{"formula": "rhombohedral Ir2Ru3Mg2Si3", "sg": "R-3m, no. 166", "xc": "r2SCAN", "density [g/cm³]": 10.46, "cohesive energy [eV/atom]": 5.64, "states at Fermi level [per eV per atom]": 0.27}
{"formula": "GdNi3IrB", "sg": "Cmmm", "xc": "r2SCAN", "formation energy [eV per atom]": -0.52}
{"formula": "orthorhombic Pd3MnO4", "sg": "Cmmm, no. 65", "xc": "r²SCAN+U", "density [g/cm³]": 7.17}
{"formula": "hexagonal V2ZrO7", "sg": "P63/mmc, no. 194", "xc": "r²SCAN+U", "volume [Å³ per atom]": 19.8}